Relaxed structures from a DFT study of Ni on Ga's site at the Ga core of the 30° Shockley partial in GaP (F-43m)

They can include metastable forms and reference structures, such as a clean host or a free molecule. Learned potentials proposed many of the starting structures, and made any amorphous part.

The defect in the dipole's cell (Ga287NiP288, charge -2, net moment 1 μB), relaxed in r2SCAN:
576
Lattice="20.6184 -18.908 0.9328 19.5518 18.908 -0.8187 0 0 15.4207" pbc="T T T"
P 12.014 9.041 -0.346
Ga 27.627 9.836 -0.272
P 16.535 5.896 -0.176
Ga 25.452 6.67 -0.182
P 18.741 9.035 -0.158
P 25.416 9.03 -0.195
Ga 14.258 9.826 -0.229
P 14.28 12.189 -0.209
P 21.081 2.743 -0.058
Ga 16.597 3.537 -0.11
Ga 23.302 3.527 -0.073
P 23.231 5.887 -0.135
Ga 18.767 6.675 -0.141
Ga 20.97 9.818 -0.149
P 20.97 12.178 -0.12
Ga 16.52 12.976 -0.134
Ga 23.193 12.964 -0.143
P 16.579 15.335 -0.056
P 23.216 15.324 -0.073
Ga 14.606 0.388 0.042
Ga 18.82 16.133 -0.025
P 12.444 -0.434 0.1
P 25.782 -0.385 0.097
Ga 21.197 0.383 0.055
Ga 28.066 0.406 0.097
Ga 12.48 -2.796 0.264
Ga 25.852 -2.743 0.255
P 28.166 -6.676 0.392
Ga 10.317 -6.039 0.449
P 30.427 -3.454 0.408
Ga 30.402 -5.827 0.483
P 10.332 -3.726 0.453
P 8.072 -6.731 0.573
Ga 5.873 -2.778 0.695
Ga 32.705 -2.661 0.766
P 5.928 -0.405 0.855
Ga 3.771 0.414 0.933
P 39.617 -0.408 1.056
P 32.714 -0.334 1.065
Ga 37.41 0.39 1.102
P 4.058 2.768 1.154
Ga 6.332 3.531 1.226
P 6.384 5.898 1.32
Ga 33.151 3.646 1.437
P 33.219 5.989 1.475
Ga 8.639 6.657 1.496
P 10.982 2.691 1.618
Ga 28.77 6.734 1.615
P 28.746 9.081 1.633
Ga 10.893 9.859 1.556
P 9.186 -0.597 1.676
P 31.029 2.789 1.716
Ga 13.209 3.523 1.728
P 13.162 5.888 1.655
P 26.569 5.9 1.735
Ga 15.4 6.677 1.737
P 15.385 9.04 1.713
Ga 24.306 9.814 1.741
P 17.729 2.747 1.84
Ga 26.635 3.533 1.8
P 19.889 5.889 1.796
Ga 22.115 6.67 1.791
P 22.083 9.03 1.775
Ga 17.621 9.823 1.767
P 17.634 12.185 1.795
P 24.298 12.171 1.768
Ga 19.865 12.971 1.817
P 24.418 2.744 1.857
Ga 19.954 3.53 1.856
P 19.913 15.332 1.893
Ga 22.141 16.132 1.882
P 15.661 -0.398 2.015
P 22.337 -0.402 1.983
Ga 11.284 0.358 1.976
Ga 17.869 0.391 1.984
Ga 24.555 0.382 1.959
P 18.009 -16.145 2.107
Ga 20.227 -15.348 2.081
P 20.24 -3.54 2.108
Ga 15.777 -2.756 2.125
Ga 22.466 -2.759 2.115
P 29.154 -0.355 2.132
Ni 31.04 0.643 2.123
P 20.295 -12.984 2.16
Ga 15.875 -12.163 2.216
Ga 22.525 -12.2 2.173
P 15.878 -9.809 2.241
P 22.549 -9.837 2.202
Ga 24.785 -9.055 2.247
Ga 18.095 -9.034 2.199
P 18.073 -6.677 2.184
P 24.78 -6.693 2.224
Ga 20.296 -5.897 2.171
P 13.572 -3.556 2.206
P 26.99 -3.538 2.213
Ga 13.613 -5.914 2.254
Ga 27.016 -5.895 2.293
Ga 9.188 -2.865 2.324
Ga 29.233 -2.688 2.281
P 29.278 -9.869 2.391
Ga 11.423 -9.071 2.366
P 11.408 -6.724 2.391
P 31.527 -6.672 2.442
Ga 6.961 -5.952 2.518
Ga 33.774 -5.896 2.635
P 6.975 -3.604 2.572
P 33.817 -3.537 2.695
Ga 7.24 0.371 2.703
Ga 36.071 -2.757 2.802
P 2.716 -0.407 2.86
Ga 0.518 0.4 2.906
P 36.226 -0.391 2.976
Ga 33.987 0.405 2.963
P 7.495 2.709 3.147
P 34.255 2.773 3.299
Ga 32.096 6.736 3.419
Ga 9.777 3.441 3.473
Ga 29.892 3.72 3.518
P 9.774 5.834 3.455
P 12.015 9.041 3.51
P 29.856 6.044 3.551
Ga 12.013 6.662 3.558
Ga 14.255 9.834 3.626
Ga 27.638 9.839 3.582
P 14.271 12.202 3.643
P 14.356 2.739 3.697
P 27.733 2.757 3.721
Ga 16.59 3.528 3.748
P 16.532 5.889 3.68
P 23.236 5.89 3.717
Ga 18.765 6.672 3.715
Ga 25.456 6.681 3.665
P 18.743 9.034 3.696
P 25.421 9.04 3.659
Ga 20.973 9.819 3.706
P 20.98 12.181 3.734
Ga 16.512 12.983 3.719
Ga 23.206 12.971 3.711
P 21.081 2.744 3.794
Ga 23.298 3.528 3.774
P 16.561 15.345 3.795
P 23.252 15.334 3.78
Ga 18.801 16.135 3.829
P 19.009 -0.399 3.91
P 25.585 -0.415 3.935
Ga 14.492 0.385 3.915
Ga 21.218 0.386 3.9
Ga 27.775 0.361 3.866
P 21.328 -16.14 4.003
Ga 23.568 -15.347 4.021
Ga 19.116 -2.757 4.025
P 12.265 -0.415 4.001
Ga 16.902 -15.346 4.05
P 16.965 -12.979 4.125
P 23.639 -12.984 4.104
Ga 19.183 -12.194 4.095
P 19.201 -9.831 4.124
Ga 21.427 -9.05 4.126
P 21.411 -6.69 4.108
Ga 16.954 -5.901 4.112
Ga 23.643 -5.911 4.135
P 23.588 -3.554 4.067
P 16.903 -3.544 4.051
Ga 12.44 -2.768 4.124
Ga 25.821 -2.764 4.099
Ga 25.883 -12.207 4.17
P 25.913 -9.84 4.188
Ga 14.76 -9.042 4.179
P 14.74 -6.688 4.169
P 28.166 -6.678 4.247
P 12.547 -9.831 4.267
Ga 28.157 -9.053 4.293
Ga 10.273 -5.905 4.312
Ga 30.409 -5.852 4.343
P 10.231 -3.529 4.321
P 30.43 -3.481 4.258
P 8.068 -6.717 4.43
Ga 5.931 -2.783 4.545
Ga 30.844 0.666 4.533
Ga 32.694 -2.718 4.616
P 6.136 -0.417 4.664
Ga 3.909 0.392 4.763
P 32.92 -0.371 4.927
P 39.534 -0.402 4.91
Ga 37.316 0.399 4.944
P 4.082 2.757 5.002
Ga 6.345 3.524 5.067
Ga 33.165 3.602 5.24
P 6.392 5.894 5.166
P 33.2 5.955 5.323
Ga 8.643 6.656 5.346
P 30.96 2.874 5.404
Ga 10.895 9.855 5.415
P 10.948 2.674 5.489
P 13.154 5.875 5.514
Ga 28.756 6.747 5.501
P 28.742 9.09 5.505
Ga 13.193 3.503 5.592
Ga 26.613 3.544 5.625
P 26.558 5.908 5.593
Ga 15.395 6.67 5.591
Ga 22.117 6.668 5.644
P 15.384 9.035 5.563
P 22.083 9.027 5.631
Ga 17.621 9.821 5.618
Ga 24.305 9.809 5.598
P 17.635 12.184 5.642
P 24.294 12.165 5.628
P 17.734 2.747 5.694
P 24.403 2.746 5.713
Ga 19.958 3.528 5.711
P 19.892 5.888 5.65
Ga 19.867 12.972 5.666
P 19.916 15.334 5.735
Ga 22.145 16.136 5.723
P 15.678 -0.403 5.827
P 29.034 -0.342 5.772
Ga 17.881 0.39 5.816
Ga 24.5 0.385 5.846
Ga 20.215 -15.348 5.939
P 22.299 -0.408 5.859
P 17.99 -16.143 5.965
P 20.289 -12.984 6.016
Ga 22.52 -12.196 6.03
P 18.065 -6.685 6.044
Ga 20.288 -5.904 6.03
P 13.575 -3.562 6.036
P 20.231 -3.546 5.969
Ga 15.779 -2.76 5.968
Ga 22.454 -2.764 5.975
Ga 11.144 0.347 5.966
Ga 15.861 -12.182 6.065
P 15.867 -9.823 6.099
P 22.549 -9.833 6.057
Ga 24.786 -9.051 6.104
Ga 18.087 -9.044 6.057
P 24.783 -6.687 6.078
Ga 13.617 -5.918 6.098
Ga 27.023 -5.889 6.147
P 26.992 -3.525 6.062
Ga 29.23 -2.678 6.095
P 29.28 -9.87 6.245
Ga 11.421 -9.072 6.198
P 11.41 -6.727 6.196
P 31.529 -6.676 6.305
Ga 6.957 -5.963 6.383
Ga 9.164 -2.865 6.352
Ga 33.773 -5.891 6.496
P 6.956 -3.618 6.459
P 33.806 -3.523 6.573
Ga 36.066 -2.756 6.664
P 2.732 -0.401 6.658
Ga 0.527 0.4 6.71
Ga 7.095 0.392 6.691
P 36.189 -0.388 6.867
Ga 33.955 0.435 6.947
P 9.178 -0.589 6.989
P 7.462 2.73 7.016
P 34.21 2.791 7.166
Ga 9.759 3.452 7.338
P 9.768 5.84 7.313
Ga 32.088 6.721 7.272
Ga 29.891 3.578 7.384
P 29.873 5.943 7.391
Ga 12.01 6.661 7.414
P 12.016 9.04 7.366
Ga 27.625 9.838 7.445
P 16.538 5.894 7.534
Ga 25.448 6.673 7.528
P 25.415 9.031 7.519
Ga 14.258 9.829 7.477
P 14.28 12.197 7.492
P 14.375 2.738 7.552
P 27.705 2.773 7.564
Ga 16.6 3.535 7.602
Ga 23.296 3.528 7.637
P 23.229 5.887 7.578
Ga 18.77 6.674 7.57
P 18.742 9.034 7.551
Ga 20.971 9.816 7.562
P 20.971 12.177 7.588
Ga 16.522 12.977 7.569
Ga 23.194 12.963 7.568
P 16.578 15.339 7.641
P 23.216 15.323 7.636
Ga 27.875 0.421 7.663
P 21.077 2.742 7.656
Ga 18.82 16.135 7.677
P 21.333 -16.142 7.848
P 12.446 -0.434 7.813
P 18.975 -0.4 7.777
P 25.661 -0.396 7.76
Ga 14.61 0.388 7.755
Ga 21.188 0.383 7.772
Ga 16.883 -15.349 7.906
Ga 23.575 -15.349 7.865
P 16.887 -3.544 7.909
P 23.596 -3.546 7.92
Ga 19.104 -2.758 7.884
P 16.954 -12.983 7.981
P 23.641 -12.986 7.952
Ga 19.177 -12.198 7.951
Ga 25.888 -12.214 8.02
P 19.199 -9.834 7.98
P 25.915 -9.843 8.042
Ga 21.427 -9.05 7.981
Ga 14.747 -9.049 8.035
P 14.725 -6.69 8.027
P 21.415 -6.689 7.963
Ga 16.942 -5.903 7.969
Ga 23.647 -5.906 7.99
Ga 12.481 -2.797 7.976
Ga 25.829 -2.75 7.952
P 12.529 -9.83 8.121
Ga 28.159 -9.053 8.147
P 28.166 -6.675 8.102
P 30.418 -3.453 8.106
Ga 10.317 -6.039 8.163
Ga 30.406 -5.837 8.193
P 10.333 -3.727 8.166
P 8.072 -6.73 8.289
Ga 5.873 -2.78 8.405
Ga 32.686 -2.697 8.511
P 5.926 -0.406 8.562
Ga 3.768 0.414 8.636
P 39.598 -0.403 8.747
Ga 37.388 0.398 8.779
P 32.844 -0.349 8.89
P 4.058 2.768 8.863
Ga 6.332 3.531 8.936
P 6.385 5.899 9.03
Ga 33.157 3.599 9.141
P 33.198 5.951 9.183
Ga 8.64 6.658 9.206
P 10.982 2.691 9.329
P 30.948 2.883 9.33
Ga 28.768 6.721 9.332
P 28.748 9.07 9.349
Ga 10.894 9.858 9.268
P 9.185 -0.597 9.386
Ga 13.21 3.522 9.439
P 13.163 5.887 9.366
Ga 15.401 6.675 9.444
P 15.387 9.038 9.417
Ga 26.627 3.535 9.516
P 19.891 5.888 9.509
P 26.566 5.899 9.45
Ga 22.118 6.668 9.507
P 22.083 9.029 9.488
Ga 17.622 9.823 9.474
Ga 24.306 9.812 9.456
P 17.634 12.185 9.5
P 24.297 12.17 9.48
Ga 19.866 12.972 9.524
P 28.881 -0.395 9.637
P 17.733 2.747 9.555
P 24.415 2.744 9.572
Ga 19.959 3.528 9.573
P 19.913 15.333 9.597
Ga 22.141 16.133 9.588
P 15.665 -0.4 9.729
P 22.334 -0.404 9.703
Ga 11.284 0.358 9.688
Ga 17.874 0.39 9.704
Ga 24.548 0.384 9.684
P 17.995 -16.143 9.81
Ga 20.221 -15.349 9.787
P 20.237 -3.544 9.82
Ga 15.777 -2.758 9.837
Ga 22.462 -2.762 9.83
P 20.291 -12.986 9.868
Ga 15.86 -12.185 9.925
Ga 22.523 -12.201 9.883
P 22.548 -9.837 9.912
Ga 18.087 -9.045 9.91
P 18.068 -6.686 9.895
P 24.778 -6.692 9.933
Ga 20.291 -5.903 9.883
P 13.572 -3.559 9.918
P 26.974 -3.539 9.919
P 15.867 -9.827 9.951
Ga 24.785 -9.055 9.958
Ga 13.613 -5.918 9.966
Ga 27.016 -5.9 10.005
Ga 9.187 -2.865 10.035
Ga 29.209 -2.714 9.967
Ga 30.94 0.622 9.966
P 29.279 -9.868 10.101
Ga 11.423 -9.078 10.079
P 11.408 -6.73 10.103
P 31.531 -6.67 10.154
Ga 6.961 -5.953 10.232
Ga 33.784 -5.909 10.347
P 6.973 -3.604 10.285
P 33.834 -3.549 10.417
Ga 7.237 0.371 10.412
Ga 36.097 -2.775 10.515
P 2.714 -0.405 10.561
Ga 0.516 0.402 10.602
P 36.329 -0.417 10.706
Ga 34.137 0.363 10.788
P 7.494 2.709 10.857
P 34.246 2.752 11.022
Ga 32.102 6.717 11.138
Ga 9.776 3.441 11.183
P 9.774 5.834 11.165
P 12.015 9.04 11.221
Ga 29.902 3.685 11.29
P 29.865 6.011 11.264
Ga 12.012 6.661 11.268
Ga 14.259 9.824 11.333
Ga 27.641 9.829 11.299
P 14.356 2.739 11.408
P 27.741 2.751 11.438
P 16.531 5.89 11.39
P 23.241 5.886 11.434
Ga 18.764 6.673 11.426
Ga 25.462 6.673 11.389
P 18.741 9.035 11.406
P 25.423 9.034 11.374
Ga 20.971 9.82 11.417
P 14.279 12.187 11.351
P 20.977 12.183 11.443
Ga 16.519 12.972 11.431
Ga 23.203 12.973 11.422
P 21.092 2.743 11.513
Ga 16.59 3.529 11.459
Ga 23.312 3.524 11.501
P 16.574 15.332 11.51
P 23.249 15.336 11.49
Ga 18.811 16.131 11.539
P 19.023 -0.398 11.63
Ga 14.491 0.384 11.626
Ga 21.238 0.386 11.63
Ga 27.829 0.37 11.605
P 21.324 -16.139 11.708
Ga 23.566 -15.346 11.728
Ga 19.119 -2.757 11.739
P 12.264 -0.416 11.711
P 25.628 -0.407 11.652
Ga 16.898 -15.352 11.762
P 16.96 -12.984 11.836
P 23.639 -12.983 11.812
Ga 19.181 -12.197 11.805
P 19.199 -9.833 11.834
Ga 21.427 -9.049 11.836
P 21.413 -6.688 11.819
Ga 16.954 -5.903 11.824
Ga 23.646 -5.908 11.847
P 16.905 -3.545 11.763
P 23.595 -3.549 11.779
Ga 12.44 -2.77 11.835
Ga 25.829 -2.759 11.821
Ga 25.884 -12.205 11.88
P 25.916 -9.836 11.898
Ga 14.759 -9.049 11.891
P 14.739 -6.694 11.88
P 12.548 -9.846 11.978
Ga 28.16 -9.048 12.003
P 28.173 -6.67 11.956
Ga 10.273 -5.907 12.023
Ga 30.415 -5.833 12.048
P 10.23 -3.531 12.031
P 30.441 -3.448 11.961
P 8.069 -6.724 12.142
Ga 5.928 -2.782 12.255
Ga 32.739 -2.736 12.357
P 6.131 -0.415 12.372
Ga 3.903 0.393 12.47
Ga 31.034 0.612 12.454
P 39.578 -0.407 12.625
P 33.092 -0.421 12.743
Ga 37.379 0.398 12.682
P 4.079 2.758 12.71
Ga 6.343 3.524 12.776
P 6.391 5.894 12.876
Ga 33.197 3.595 12.992
P 33.213 5.95 13.044
Ga 8.643 6.657 13.056
Ga 10.892 9.861 13.122
P 10.946 2.674 13.199
P 31.004 2.857 13.169
P 13.153 5.875 13.224
Ga 28.776 6.717 13.23
P 28.75 9.068 13.216
Ga 13.191 3.504 13.301
P 26.573 5.891 13.313
Ga 15.393 6.669 13.301
P 15.383 9.034 13.275
P 22.082 9.029 13.341
Ga 17.619 9.819 13.33
Ga 24.304 9.81 13.308
P 24.292 12.166 13.337
P 17.735 2.748 13.404
P 24.433 2.741 13.438
Ga 19.959 3.53 13.423
Ga 26.653 3.523 13.377
P 19.891 5.889 13.361
Ga 22.117 6.669 13.356
P 17.635 12.181 13.357
Ga 19.867 12.971 13.379
Ga 22.145 16.136 13.436
P 15.678 -0.403 13.536
P 29.107 -0.339 13.507
Ga 17.881 0.391 13.527
P 19.917 15.332 13.45
Ga 20.218 -15.345 13.648
P 22.353 -0.4 13.585
Ga 24.579 0.382 13.595
P 17.994 -16.14 13.677
P 20.292 -12.981 13.725
Ga 22.523 -12.193 13.739
Ga 20.294 -5.9 13.741
P 13.575 -3.562 13.746
P 20.241 -3.54 13.68
Ga 15.779 -2.76 13.678
Ga 22.467 -2.759 13.691
Ga 11.14 0.347 13.674
Ga 15.869 -12.18 13.783
P 15.872 -9.822 13.81
P 22.552 -9.83 13.766
Ga 18.091 -9.041 13.768
Ga 24.789 -9.047 13.815
P 18.07 -6.682 13.754
P 24.788 -6.682 13.788
Ga 13.617 -5.919 13.808
P 27.006 -3.518 13.775
Ga 29.254 -2.682 13.829
Ga 11.423 -9.076 13.907
P 11.41 -6.73 13.903
Ga 27.029 -5.883 13.859
P 29.28 -9.87 13.955
P 31.528 -6.67 14.013
Ga 6.956 -5.962 14.091
Ga 9.162 -2.864 14.061
Ga 33.783 -5.916 14.206
P 6.954 -3.617 14.168
P 33.832 -3.566 14.289
Ga 36.083 -2.767 14.38
P 2.742 -0.401 14.375
Ga 0.54 0.4 14.435
Ga 7.091 0.393 14.401
P 36.281 -0.406 14.596
P 9.175 -0.588 14.697
Ga 34.069 0.399 14.749
P 7.46 2.73 14.726
P 34.242 2.782 14.908
Ga 9.758 3.452 15.048
P 9.766 5.84 15.023
Ga 32.097 6.732 14.991
P 29.899 5.92 15.123
Ga 12.008 6.663 15.123
Ga 29.978 3.54 15.201
P 14.372 2.739 15.26
P 27.768 2.753 15.309
P 18.982 -0.398 15.483
P 21.334 -16.14 15.559
Ga 16.895 -15.344 15.628
Ga 23.575 -15.348 15.575
P 16.89 -3.54 15.618
P 23.614 -3.536 15.632
Ga 19.107 -2.755 15.592
P 16.967 -12.976 15.696
P 23.642 -12.985 15.662
Ga 19.185 -12.192 15.663
Ga 25.888 -12.213 15.73
P 19.206 -9.828 15.69
Ga 14.752 -9.043 15.746
Ga 21.433 -9.044 15.692
P 14.728 -6.685 15.736
P 21.423 -6.682 15.674
Ga 16.946 -5.899 15.679
Ga 23.656 -5.898 15.701
P 12.533 -9.821 15.83
P 25.915 -9.843 15.752
Ga 28.158 -9.052 15.857
